DFT results

Q: What does PBE give for LiScI4 in C2?
A: The energy of formation is -1.19 eV/atom.

Q: What does r2SCAN give for Hf2CS2 in P-3m1?
A: The energy of formation is -1.41 eV/atom.

Task: estimate the r2SCAN result for Ba2EuAsO6 in Fm-3m.
Answer: energy of formation -2.64 eV/atom

Q: What does r2SCAN give for Gd3ZrSbAs3 in Pm-3m?
A: The energy of formation is -1.41 eV/atom.